Computed values

Task: estimate the PBE0-D3(BJ) result for gaseous Sn(SiCl3)Cl3.
Answer: R(Sn-Si), central atom-ligand 2.573 angstrom, R(Sn-Cl), central atom-ligand 2.309 angstrom, IAO charge on the central Sn 1.01 e and net atomic charge of the central tin atom by Bader partitioning 1.61 e

Q: What does ωB97X-D3(BJ) give for gaseous Sn(SiH3)⁺ (singlet, cation of: (silyl)tin)?
A: The d(Sn–Si) is 2.617 angstrom.